Calculated properties

We ran r2SCAN meta-GGA on titanium on the gallium sublattice at the Ga-core Lomer dislocation in gallium(III) arsenide (GaAs) [F-43m] (Burgers vector 1/2⟨110⟩, line along ⟨110⟩, glide plane (001), core structure: 5/7 ring, one defect per 16.0 Å of line) (remark: the crystal between the cell's cores is strongly sheared) and found that its nearest-neighbour distance of Ti in the bulk, charge state 0 is 2.51 Å, its Löwdin atomic charge on Ti in the bulk (q = 0) is 0.92 e, its Hirshfeld magnetic moment of Ti in the bulk in charge state 0 is 0.88 μ_B and its relaxation volume Ω_rel in the bulk for charge state 0 is 5.9 Å3.
We ran r2SCAN meta-GGA on interstitial Ti at the 90° Shockley partial in Si [Fd-3m] (Burgers vector 1/6⟨112⟩, line along ⟨110⟩, glide plane (111), core structure: glide set, with the single-period reconstruction, one defect per 15.4 Å of line) and found that its nearest-neighbour distance of Ti in the bulk, charge state +1 is 2.47 Å, its Löwdin atomic charge on Ti in the bulk (q = +1) is 0.51 e and its Hirshfeld magnetic moment of Ti in the bulk in charge state +1 is 1.41 μ_B.